Calculated properties

CNTiV [P4/nmm, #129] | r²SCAN | computed band gap 0.00 eV
MoV [Imma, #74] | HSE06 | computed band gap 0.00 eV
CuGa3Sb2Se2 [P-4m2], on the lattice of CuGa3As2Se2 | HSE06 | computed band gap 0.70 eV
Hf2SnC [R3m] | HSE06 | computed band gap 0.00 eV
Hg2Mg3Se5 [R3m, #160] | evGW0@r²SCAN | computed band gap 1.43 eV
Mg6La4AgAu [Fmm2] | HSEsol | computed band gap 0.00 eV
AlLa3O [Pm-3m, #221], under +1.12% shear between [110] and [001] | sX-LDA | computed band gap 0.00 eV
PbSe3SrTeZn2 [Pm, #6] | DD-r²SCANH | computed band gap 2.19 eV